We ran SevenNet-0 (machine-learned potential) on Ta_Ti (site 1 of 2) in Ti3GeO8 [P-4m2, No. 115] (1 in every 12 substituted) and found that its substitution energy is 0.36 eV. We ran r²SCAN-L on Se_N (site 2 of 3) in Hf3Zr4N7 [R3, No. 146] (1 in every 14 substituted) (remark: doubtful: it includes the strain energy of another functional's geometry) and found that its substitution energy is 4.44 eV. When ordered AgBTe0.5Se1.5 [P1, No. 1] is calculated with PBEsol, the average electron effective mass is 0.31 m0. When Ti2WNi [Fm-3m, No. 225] is calculated with HSE06, the average DOS within approximately ±0.4 eV of the Fermi level is 0.403 states/eV per atom. When Tl_Al (12-fold site) in Au7Al5 [C2/m, No. 12] (1 in every 15 substituted) is calculated with MS-B86bl, the average DOS within approximately ±0.4 eV of the Fermi level is 0.280 states/eV per atom. When Ge substituting for Sn in L12 Pt3Sn [Pm-3m] (1 in 8) is calculated with HSE06, the average DOS within approximately ±0.4 eV of the Fermi level is 0.248 states/eV per atom. When Va_Te^{×} (site 1 of 3) in Sc5SiTe5 [P-1, No. 2] (33 atoms per supercell) is calculated with PBEsol, the average DOS within approximately ±0.4 eV of the Fermi level is 0.452 states/eV per atom. We ran optPBE-vdW on Pd3Ni3GeSi5 [P4mm] and found that its average DOS within approximately ±0.4 eV of the Fermi level is 0.312 states/eV per atom. When Hf2PdNi3Al2 [P3m1, No. 156] is calculated with LDA (remark: doubtful: it includes the strain energy of another functional's geometry), the E_f is -0.71 eV per atom. When Ba2ScP2 [C2/c, No. 15] is calculated with r2SCAN, the average DOS within approximately ±0.4 eV of the Fermi level is 0.594 states/eV per atom. We ran PBEsol on Va_Li^{×} in LiF2H [P63/mmc, No. 194] (32-site supercell, all Δμ = 0 relative to the elemental phases) and found that its defect formation energy is 7.32 eV. We ran r2SCAN on Sn_Y^{×} in Y4Sn3 [I-43d, No. 220] (supercell of 28 atoms, under yttrium-rich conditions) and found that its defect formation energy is 4.37 eV.